Formula & System & Method & Remark & C_Q(²H) [MHz] & Quadrupolar asymmetry \\
\hline
low-density a-InGaZnO$_{4}$ model with ρ = 5.24 g·cm⁻³ & H atom (neighbours Zn at 1.54 Å (which has 3 O); nearest O at 2.44 and 2.61 Å) at an O vacancy with one H 2.5 Å away (charge -1; as H on metal; the missing O was bonded to 2 In and 2 Zn; the metals nearest to the vacant site are In at 1.7 Å, Zn at 1.8 Å, In at 2.1 Å, Zn at 2.3 Å and Ga at 3.4 Å) & r²SCAN & such values missed their lab check, which had only other elements; a learned potential made the glass; it may ionize in a larger cell; metals trap two of the electrons, and in HSE06 such forms are almost never as stable as charge +1 & 0.072 & 0.04 \\